- YScNb2Ge2 (P4mm): HSEsol calculated VBM–CBM gap 0.0 eV